{"compound": "GeSi₂O₆ (001) surface", "space_group": "C2/c, no. 15", "system": "9.0 Å film", "method": "HISS", "theoretical band gap [eV]": 5.14}
{"compound": "Ca₂MnSbO₆", "space_group": "C2/m, no. 12", "system": "neutral point defect Vac(O) (3-fold site), 40-atom cell", "method": "HISS", "remark": "not the ground state", "theoretical largest energy gap near the Fermi level [eV]": 1.979, "theoretical gap between the highest occupied and lowest unoccupied levels [eV]": 1.979, "net spin magnetization integrated over the cell [μB]": 16, "largest local magnetic moment (spin contribution) [μB]": 3.493}
{"compound": "ScBiO₄", "space_group": "P2/c, no. 13", "method": "HSE06", "theoretical band gap [eV]": 2.79}
{"compound": "Y₆MgZn₃Ga₂", "space_group": "Cm, no. 8", "method": "PBEsol", "volume [Å^3/atom]": 22.5}
{"compound": "CaAu₂GaAl", "system": "(100) thin film, about 8 Å thick, with Zn for the outermost Al", "method": "MS-B86bl", "workfunction [eV]": 3.60}
{"compound": "ordered Hf₀.₈Zr₀.₂C", "space_group": "I4/mmm, no. 139", "system": "neutral point defect Hᵢ, 50-atom cell", "method": "HSEsol", "density of states N(E) averaged over approximately EF ± 0.4 eV [states/eV per atom]": 0.092}
{"compound": "Ta₃NbC", "space_group": "C2/m, no. 12", "method": "HSE06", "remark": "doubtful: it includes the strain energy of another functional's geometry", "E_form [eV per atom]": -0.38}
{"compound": "RbCdIrCl₆ (112̄0) surface", "space_group": "P312, no. 149", "system": "13.0 Å film", "method": "LDA", "remark": "doubtful: it includes the strain energy of another functional's geometry", "surface formation energy [J m⁻²]": 0.50}
{"compound": "Y₃PtZn₃Si₂ (101̄0) surface", "space_group": "P6̄2m, no. 189", "system": "11.7 Å film", "method": "r2SCAN", "workfunction [eV]": 2.98}
{"compound": "HfPt₂S₃Se₃", "space_group": "Cm, no. 8", "system": "free-standing 2D crystal, 3 layers", "method": "rVV10", "cleavage energy Ecl [J m⁻²]": 0.47}
{"compound": "ordered Ga₀.₈Al₀.₂Sb", "space_group": "I4̄m2, no. 119", "method": "PBEsol", "volume [Å^3/atom]": 28.7}
{"compound": "MgAu2F8", "space_group": "C2/m", "system": "sheet, 1 layer", "method": "vdW-DF3-opt2", "conduction band minimum below the vacuum level [eV]": 6.28}
{"compound": "Ba₄SbBiO", "space_group": "I4mm, no. 107", "method": "MS1", "electron band mass [m0]": 0.22}
{"compound": "In5AlAs6", "space_group": "P31m", "system": "(10-10) surface, 6.4 Å film", "method": "LDA", "remark": "doubtful: it includes the strain energy of another functional's geometry", "surface formation energy [J m⁻²]": 0.64}
{"compound": "PtCoO₂ delafossite", "system": "point defect Au(Co), 1 in 7", "method": "r2SCAN", "density of states N(E) averaged over approximately EF ± 0.4 eV [states/eV per atom]": 0.219, "spin polarization near the Fermi level [%]": 18.24, "net spin magnetization integrated over the cell [μB]": 2.019, "largest local magnetic moment (spin contribution) [μB]": 0.787}
{"compound": "V2W2CN3", "space_group": "Fmm2", "system": "P substituting for N (next to 4 V and 2 W), 1 in 9", "method": "optPBE-vdW", "remark": "doubtful: it includes the strain energy of another functional's geometry", "substitution energy E_sub [eV]": 2.41}
{"compound": "TeBr4", "space_group": "P-1", "system": "neutral Te vacancy, 30-atom cell, Br-rich", "method": "HSE06+D3(BJ)", "remark": "doubtful: it includes the strain energy of another functional's geometry", "formation enthalpy [eV]": -0.20}
{"compound": "wakefieldite (yttrium vanadate)", "system": "point defect Ru(V), 1 in 6", "method": "HSE06", "theoretical gap between the highest occupied and lowest unoccupied levels [eV]": 1.804, "net spin magnetization integrated over the cell [μB]": 1, "largest local magnetic moment (spin contribution) [μB]": 0.693}
{"compound": "TiSnS₃Se (110) surface", "space_group": "Imm2, no. 44", "system": "15.1 Å film", "method": "optB88-vdW", "theoretical band gap [eV]": 0.49}
{"compound": "SrYPt₂P₂", "space_group": "P3̄m1, no. 164", "system": "point defect As(P), 1 in 8", "method": "BEEF-vdW", "density of states N(E) averaged over approximately EF ± 0.4 eV [states/eV per atom]": 0.337}
{"compound": "copper(I) tetracyanoborate", "space_group": "P4̄3m, no. 215", "system": "point defect Co(B), 1 in 4", "method": "HSE12s", "theoretical largest energy gap near the Fermi level [eV]": 1.585, "theoretical gap between the highest occupied and lowest unoccupied levels [eV]": 1.096, "net spin magnetization integrated over the cell [μB]": 2, "largest local magnetic moment (spin contribution) [μB]": 1.968}
{"compound": "Li₄CuNBr₂ (100) surface", "space_group": "Immm, no. 71", "system": "3.6 Å film", "method": "r²SCAN+D4", "conduction band minimum below the vacuum level [eV]": 2.65}
{"compound": "GdPd₂Ga₂Si", "space_group": "Cmmm, no. 65", "method": "SOGGA", "E_form [eV per atom]": -0.81}
{"compound": "SiN2", "space_group": "Pa-3", "method": "HSE06", "theoretical band gap [eV]": 6.91}